Simulation summary

SiOF2 (Pbcm, orthorhombic); r2SCAN+rVV10 shifted to the HSE06 gap; refractive index na at 589 nm: 1.40; real part of the refractive index for E ∥ b at 589 nm: 1.41; RI at 589 nm (along c): 1.42